First-principles data

We ran LAK on r²SCAN geometries on a Ga atom (neighbours O at 1.84, 1.85, 1.99 and 2.10 Å; nearest metal In at 2.98 Å; 2.04 Å from the defect) with the most spin in its sphere at an O vacancy (charge +1; the missing O was bonded to 2 In and 1 Ga; nearest metals Ga at 2.0 Å, In at 2.3 Å, In at 2.6 Å, Zn at 2.8 Å and In at 3.1 Å) in non-crystalline InGaZnO4 formed by cooling at 270 kelvin per picosecond (remark: a learned potential made the glass; this form is never the stable one in HSE06) and found that its s-orbital spin population in the atom's PAW sphere is 0.046 electrons, its n_p↑ − n_p↓ within the atomic PAW sphere is 0.040 electrons and its local d spin magnetization in the PAW sphere is 0.004 electrons.
We ran DFT (r2SCAN) on an In atom (neighbours O at 2.14, 2.16, 2.19 and 2.20 Å; H at 1.95 Å; nearest metal Zn at 2.86 Å; 1.84 Å from the defect) with the most spin in its sphere at an O vacancy holding one H (charge 0; as H on metal; the missing O was bonded to 3 In and 1 Zn; nearest metals In at 1.8 Å, Zn at 2.1 Å, In at 2.2 Å, In at 2.4 Å and Ga at 3.3 Å) in amorphous oxide with a metal composition of In:Ga:Zn = 2:1:1 (remark: a learned potential made the glass; it may ionize in a larger cell; this form is never the stable one in HSE06) and found that its s-orbital spin population in the atom's PAW sphere is 0.051 electrons, its n_p↑ − n_p↓ within the atomic PAW sphere is 0.058 electrons and its local d spin magnetization in the PAW sphere is 0.016 electrons.
We ran DFT (r2SCAN) on an In atom (neighbours O at 2.07, 2.08, 2.15 and 2.18 Å; nearest metal In at 3.16 Å; 1.89 Å from the defect) with the most spin in its sphere at an O vacancy holding one H (charge 0; as H on metal; the missing O was bonded to 3 In and 1 Ga; nearest metals In at 1.8 Å, In at 1.9 Å, In at 2.5 Å, In at 3.3 Å and In at 3.4 Å) in amorphous oxide with a metal composition of In:Ga:Zn = 4:1:1 (remark: a learned potential made the glass; it may ionize in a larger cell; this form is never the stable one in HSE06) and found that its s-orbital spin population in the atom's PAW sphere is 0.057 electrons, its n_p↑ − n_p↓ within the atomic PAW sphere is 0.048 electrons and its local d spin magnetization in the PAW sphere is 0.011 electrons.
When a Ga atom (neighbours O at 1.89, 1.91, 1.94, 2.00 and 2.04 Å; nearest metal Zn at 2.99 Å; 4.45 Å from the defect) at an O vacancy (charge +1; the missing O was bonded to 2 Ga and 1 Zn; nearest metals Ga at 1.6 Å, Zn at 2.0 Å, Ga at 2.5 Å, Ga at 2.8 Å and Ga at 3.2 Å) in amorphous Ga-Zn-O with Ga:Zn = 5:1 is calculated with HSE06 on r²SCAN geometries (remark: a learned potential made the glass; this form is never the stable one in HSE06), the s-orbital spin population in the atom's PAW sphere is 0.005 electrons, the n_p↑ − n_p↓ within the atomic PAW sphere is 0.003 electrons and the local d spin magnetization in the PAW sphere is 0.001 electrons.